DFT results

Within WC, Ti4FeRh (P4/mmm) (-1.5% axial strain along [110] at fixed cross-section) is found to have a DOS near EF (about ±0.2 eV) of 0.839 states/eV per atom. Within HSE06, L12-ordered Au3Cu (remark: doubtful) is found to have a DOS near EF (about ±0.2 eV) of 0.273 states/eV per atom. Zr2AuAl (I4/mmm) was studied in r2SCAN+SOC, where its DOS near EF (about ±0.2 eV) equals 0.895 states/eV per atom. Within optB88-vdW, BaAg2As2 (I4/mmm) (ε_[001] = +0.8%, uniaxial) is found to have a DOS near EF (about ±0.2 eV) of 0.404 states/eV per atom, an E(ε) − E(0) of 0.219 meV/atom and a σ (uniaxial, tension positive) of 0.332 GPa. Sc5Cu4Al (P4/mmm) (+4.5% axial strain along [100] at fixed cross-section) was studied in HSE06, where its DOS near EF (about ±0.2 eV) equals 0.556 states/eV per atom, its E(ε) − E(0) equals 13.48 meV/atom and its σ (uniaxial, tension positive) equals 5.075 GPa. Within LDA (VWN), WTiSiC3 (P3m1) is found to have a DOS near EF (about ±0.2 eV) of 0.386 states/eV per atom. CaIr5 (P6/mmm) was studied in LDA, where its DOS near EF (about ±0.2 eV) equals 1.433 states/eV per atom. Within r2SCAN, W5As4 (I4/m) is found to have a DOS near EF (about ±0.2 eV) of 0.366 states/eV per atom.